Simulation summary

Within HSE, Zn4MgSe5 (I-4) is found to have a total magnetic moment per atom of 0.00 μB/atom.